Simulation summary

LAK with a full core hole on r2SCAN geometries predicts that an O atom (neighbours Ga at 1.87 Å (which has 4 O), In at 2.13 Å (6 O), In at 2.16 Å (5 O)) in amorphous phase of In-Ga-Zn-O with 4:2:3 cation stoichiometry (defect-free, melt-quenched sample 6, broadened by 1 eV, energy scale aligned to the experimental peak of ZnO) (remark: such values missed their lab check; a learned potential made the glass) has an O K-edge absorption threshold (taken at a cross-section of 0.25 Mb) of 531.65 eV, an absorption-weighted mean photon energy ⟨E⟩ at the O K edge from 528 to 548 eV of 538.61 eV, a 1st peak energy in O K-XANES (of 5 peaks) of 533.5 eV, an energy position of oxygen K-edge XANES peak 2 of 5 of 536.3 eV, an O K-edge XANES peak position (peak 3 of 5) of 538.6 eV and a X-ray absorption peak energy Ep (O K edge, 4th of 5 peaks) of 543.6 eV.

RPBE on rescaled r2SCAN geometries gives a freestanding 1.06-nm-thick (110)-oriented thin film of OsAl in Pm-3m (5-layer slab at 300 K, current in the [001] direction) (remark: not checked against measurements) a G_ball/W of 15.1 G₀/nm, an area-normalized ballistic conductance of 1.09 ×10¹⁵ S/m², a ballistic conductance per unit area relative to bulk of 0.888 and a relative conductivity σ/σ_bulk (constant-τ approximation, same τ for both) of 0.658.

rev-vdW-DF2 gives the TS geometry for migration of atomic nitrogen into the ScSi(010) surface terminated by Sc (axes c < a < b, 1.7 N atoms/nm², between its most stable site up to 2.15 Å deep and that 2.15 to 4.3 Å deep) a ν⊥(N) (lower of two modes perpendicular to the path, fixed host) of 408 1/cm and a higher of the two N vibrational frequencies perpendicular to the path (host atoms fixed) of 558 1/cm.

ωB97X-D3(BJ) gives the bimolecular gas-phase insertion step SiHCl + Ta(CH3)3Cl2 → Ta(SiHCl2)(CH3)3Cl an entropy of reaction at 298 K and 1 bar of -168.3 J/(mol K) and a reaction zero-point energy change ΔE_ZPE of 11.0 kJ/mol.

r2SCAN ΔSCF predicts that the Sr-Y pair (Sr_Hf–Y_Hf) in HZO in Pc (polar orthorhombic phase, Hf and Zr in alternate (001) planes, charge -1, atom: O with 1 O at 1.49 Å, 1 Zr at 2.14 Å, 1 Y at 2.24 Å and 1 Sr at 2.48 Å, 2.2 Å from the defect) (remark: such values missed their lab check) has an initial-state O 1s binding-energy shift with respect to the corresponding site in the pristine crystal of 2.77 eV.

G₀W₀@r2SCAN + r2SCAN relaxation energies gives S on O's site in cubic La2O3 in Ia-3 (remark: r2SCAN misplaces the host's 4f levels; an unsure finite-size correction; the host's gap may be too narrow; not converged with the cell's size; not checked against measurements) an ε(+2/+6) − Ev of 1.20 eV.

r2SCAN molecular dynamics predicts that one impact of a neutral 25 eV Ne atom on Br-terminated Si(100)-(2×1) (one Br per dimer atom) (at normal incidence onto a 0 K slab, aimed 0.1 Å from the highest Si, flight line 0.77 Å from Br (height 2.1 Å above the top) and 0.10 Å from Si (at the top)) (remark: not checked against measurements; one trajectory, not a mean) has an outgoing kinetic energy of the scattered neon projectile of 9.25 eV, a kinetic energy of reflected neon normalised to its impact energy (E/E0) of 37.0 %, an outgoing angle of the reflected neon atom with respect to the surface normal of 37 deg and a scattering angle of reflected Ne relative to the incident direction of 143 deg.

DFT-HSE06 predicts that an N vacancy with added F near the interface of Si3N4 on the polar faces of Al0.25Ga0.75N (3.9 Å into the Al0.25Ga0.75N from interface 1, the metal face, (0001), of Al0.25Ga0.75N against Si3N4) (remark: one site in one model; this method missed its lab check) has an isotropic Ga-69 hyperfine coupling constant of the atom with the largest spin density, charge state +1 of 2118.3 MHz.

DFT-PBEsol gives wurtzite Al0.75Sc0.25N with 2.08% Be on the cation sublattice and 2.08% O on the anion sublattice (zero stress, one Al35Sc12BeN47O SQS supercell, coherent switching path through the planar layered-hexagonal structure) (remark: not checked against measurements) an energy barrier for polarization reversal of 87.0 meV per formula unit, an E_reversed − E_initial (dopants fixed in place) of 4.3 meV per formula unit and a c-axis spontaneous polarization, half the polarization change on switching of 114.4 μC/cm².

r2SCAN+rVV10 gives the reaction AsH* → As* + H* (decomposition of an adsorbed fragment; the group's H moves to a surface Si atom that is two bonds from its site) bridging the two atoms of one dimer (Si and Si) on otherwise clean pseudomorphic Si0.5Ge0.5(001)-2×1 on Si (−2.0% in-plane strain) (2.36 nm² supercell) (remark: not checked against measurements; one random arrangement of the alloy) a reaction energy of -0.13 eV.

DFT-r2SCAN gives the B-F pair (B_Be–F_O) in wurtzite beryllium oxide (charge -1, C1 symmetry, atom: the defect's B, with 2 O and 2 Be as neighbours) a largest wavenumber from the one-atom partial Hessian (rest of the lattice frozen) of 872 1/cm, a middle principal Einstein frequency of the atom with the rest of the lattice held fixed of 640 1/cm and a lowest principal Einstein frequency of the atom with the rest of the lattice held fixed of 537 1/cm.

r2SCAN on r2SCAN+rVV10 geometries gives a Si atom (in C3H9Si; bonded to 3 C, and to O of the surface) of reacted SiMe3Cl (split into C3H9Si (on O) and Cl (on Ga)) on hydroxyl-covered β-Ga2O3(010) slab with 5.8 terminal and 5.8 bridging OH per nm² of surface (coverage = 0.73/nm2) (remark: other products may be lower) a Bader atomic charge q(Si) in the electronic ground state of 2.88 e, a Bader charge of Si with the core hole (hole charge included) of 2.15 e and a change in adsorbate Bader electron population from the ground state to the core-hole state (overestimates electron transfer) of 0.21.

HSE06 on r2SCAN geometries predicts that Be_i at a pure-edge threading dislocation with b = 1/3⟨11-20⟩ in aluminum nitride in P63mc (Burgers vector 1/3⟨11-20⟩, line along [0001], glide plane (1-100), core structure: 4 ring, one defect per 10.0 Å of line) (remark: the same calculation in r2SCAN missed its lab check in Si; the clean core has a lower form, which was corrected for) has a defect–dislocation interaction energy, attraction counted as positive, Fermi energy 0.5 eV above the valence band edge of 2.47 eV and a defect–dislocation interaction energy, attraction counted as positive, Fermi energy 3.72 eV above the valence band edge of 6.33 eV.

r2SCAN with HSE06 band edges predicts that substitutional Li on the Ga site in luzonite Ga3AlAs4 (ordered alloy, under the most favorable growth conditions for the defect, Δμ_Li = -1.15 eV and Δμ_Ga = -0.89 eV relative to the elemental phases) (remark: not checked against measurements) has a defect formation energy ΔHD,q (q = +4, EF = EV) of 2.61 eV, a defect formation energy ΔHD,q (q = 0, EF = EV) of 2.23 eV, a defect formation energy ΔHD,q (q = -1, EF = EV) of 2.27 eV, a defect formation energy ΔHD,q (q = -2, EF = EV) of 2.63 eV and a defect formation energy at mid-gap of 0.96 eV.

HSE06 + one-dimensional multiphonon theory predicts that substitutional Sb on the Si site in sinoite (disilicon dinitride oxide) (spin magnetic moments of 1 and 0 μB in charge states -2 and -3, respectively, metastable in charge state -2) (remark: one charge is never the lowest (negative U); the same atoms are lower as another defect; the repulsion is overstated; such values missed their lab check badly, and real capture can be far faster) has a direct multiphonon electron capture cross-section at 300 K, charge state -2 of 7.9e-21 cm², a direct multiphonon electron capture cross-section at 150 K, charge state -2 of 1.3e-22 cm², a direct multiphonon electron capture cross-section at 450 K, charge state -2 of 5.2e-20 cm², a direct multiphonon electron capture coefficient at 300 K for the defect in charge state -2 of 1.4e-13 cm³/s and an apparent activation energy for thermally activated electron capture, from σn(T) near 300 K, capture at charge -2 of 0.13 eV.

harmonic transition-state theory on optB88-vdW//rev-vdW-DF2 predicts that the reaction IrCl(CO)3* + H* → Ir(CO)3* + HCl* on Si-terminated IrSi(011) (axes b < a < c) precovered with 10.2 H per nm² (supercell area of 1.57 nm²) (remark: the same calculation in rev-vdW-DF2 missed its lab check on clean surfaces' barriers; the layer rearranges into a higher form than its reference, and a lower one may exist; only an estimate, as no saddle converged; may be too fast, as any rise to the separated fragments isn't counted) has a log10 of the forward rate constant in s⁻¹ at 200 °C, per site at unit coverages of -2.1, a log10 of the forward rate constant in s⁻¹ at 300 °C, per site at unit coverages of 0.6 and a log10 of the forward rate constant in s⁻¹ at 400 °C, per site at unit coverages of 2.5.